Pd_W defect in a free-standing 2H-WSe₂ monolayer by r2SCAN+rVV10 => most stable charge with Fermi level in mid gap 0.00 e